First-principles data

Fe6PtNi [P4/mmm, #123], -1.5% [110] uniaxial strain; SCAN; net magnetization: 2.26 μB/atom
VWO5 [Amm2, #38], using the IrWO5 cell parameters; PBE+rVV10L; net magnetization: 0.13 μB/atom
Mn2Ir4HgGe [R-3m, #166], under biaxial strain of -1.5% in the (0001) plane; r²SCAN; net magnetization: 1.04 μB/atom
NdFeO3 (neodymium orthoferrite) [Pm-3m, #221], at 15 GPa; LAK (remark: not the ground state); net magnetization: 1.39 μB/atom
V2RuFe [P4/mmm, #123], (100) in-plane biaxial strain of +1.6%, no out-of-plane cell relaxation; PBEsol; net magnetization: 0.32 μB/atom
Ba2FeTaO6 (barium iron tantalate) [P4/mmm, #123], at 12 GPa; PBE+U; net magnetization: 0.49 μB/atom
MnSnN2 [P3m1, #156], under biaxial strain of -0.75% in the (0001) plane; LDA; net magnetization: 0.54 μB/atom
Ba3ZrOsO7 [I4mm, #107], using the Sr3ZrOsO7 cell parameters; PBEsol; net magnetization: 0.01 μB/atom
CoV2P4O14 [P-1]; PBE+U; net magnetization: 0.05 μB/atom
Fe2Co2Ni [R3m, #160]; PBEsol; net magnetization: 1.75 μB/atom
LuFe6Ge3Si3 [P-6m2, #187], ferromagnetic (0001) planes stacked antiferromagnetically; PBEsol; net magnetization: 0.00 μB/atom
KMn2F7 [Cmmm, #65]; PBE+U; net magnetization: 0.00 μB/atom
MnFe2CoB2 [Cmm2, #35]; PBE; net magnetization: 0.85 μB/atom
Hf2TiVO8 [Pm], +0.75% biaxial strain in the (010) plane; PBEsol; net magnetization: 0.08 μB/atom
Ni4N [Pm-3m]; r²SCAN; net magnetization: 0.39 μB/atom
FeRhGe [P-62m, #189], +6.75% shear, axes [11-20] and [1-100]; LAK; net magnetization: 1.02 μB/atom